DFT results

With DFT-PBE, we obtain for a sheet of Nb2S3Se an average nearest-neighbor distance ⟨dNN⟩ of 2.499 Å, a z_max − z_min of the atomic positions of 3.289 Å, a unit-cell edge length a of 3.377 Å, a b-axis lattice constant of 5.851 Å and an avg. NN distance at the Nb site (6 neighbors) of 2.516 Å.
With DFT (r2SCAN), we obtain for LaNaO6Zr2 (space group No. 51) (+3.6% biaxial strain in the (010) plane, other dimensions held) an average nearest-neighbor distance ⟨dNN⟩ of 2.187 Å, a min. O–1NN distance of 2.044 Å and a longest center-to-vertex distance in the O coordination polyhedron of 2.450 Å.
With DFT-PBE, we obtain for ordered Ge0.5Si2.5N4 (space group No. 82) (+2.25% biaxial strain in the (100) plane, other dimensions held) an average nearest-neighbor distance ⟨dNN⟩ of 1.781 Å, a min. Si–1NN distance of 1.762 Å and a longest center-to-vertex distance in the Si coordination polyhedron of 1.802 Å.
With DFT (LDA), we obtain for Fe (space group No. 229) (+1.6% biaxial strain in the (001) plane, other dimensions held) an average nearest-neighbor distance ⟨dNN⟩ of 2.408 Å, a min. Fe–1NN distance of 2.408 Å and a longest center-to-vertex distance in the Fe coordination polyhedron of 2.408 Å.
Calculations on AgAu2Co (space group No. 12) (+1.6% uniaxial strain along [100], other dimensions held) with DFT-PBEsol yield an average nearest-neighbor distance ⟨dNN⟩ of 2.715 Å, a min. Co–1NN distance of 2.697 Å and a longest center-to-vertex distance in the Co coordination polyhedron of 2.892 Å.
With DFT-PBE, we obtain for SrPbDySbO6 (space group F-43m) (on the lattice of SrBaDySbO6) an average nearest-neighbor distance ⟨dNN⟩ of 2.226 Å and an avg. NN distance at the Pb site (12 neighbors) of 2.995 Å.
With DFT-PBE, we obtain for corundum-type Ga2O3 (+2.4% uniaxial strain along [0001], other dimensions held) an average nearest-neighbor distance ⟨dNN⟩ of 1.967 Å, a min. Ga–1NN distance of 1.967 Å and a longest center-to-vertex distance in the Ga coordination polyhedron of 2.126 Å.
With DFT-PBEsol, we obtain for Nb2SiS (space group Imm2) (on the lattice of Nb2GeS) an average nearest-neighbor distance ⟨dNN⟩ of 2.532 Å and an avg. NN distance at the Si site (6 neighbors) of 2.581 Å.
Calculations on a 2D sheet of Hf3Se8Ta with DFT-PBEsol yield an average nearest-neighbor distance ⟨dNN⟩ of 2.617 Å, a z_max − z_min of the atomic positions of 3.218 Å, a unit-cell edge length a of 7.261 Å and an avg. NN distance at the Ta site (6 neighbors) of 2.599 Å.
Calculations on H6HfPb (space group No. 12) (on the lattice of CaHfH6) with DFT (LDA) yield an average nearest-neighbor distance ⟨dNN⟩ of 1.932 Å and an avg. NN distance at the Pb site (8 neighbors) of 2.232 Å.
With PBE+D3(BJ), we obtain for Bi2Sb2Se3Te3 (space group No. 160) (+2% uniaxial strain along [1-100], other dimensions held) an average nearest-neighbor distance ⟨dNN⟩ of 2.989 Å, a min. Sb–1NN distance of 2.987 Å and a longest center-to-vertex distance in the Sb coordination polyhedron of 3.044 Å.
Calculations on BaHf2O6Sr (space group No. 123) (on the lattice of BaSrTi2O6) with DFT-PBE yield an average nearest-neighbor distance ⟨dNN⟩ of 2.150 Å and an avg. NN distance at the Hf site (6 neighbors) of 1.994 Å.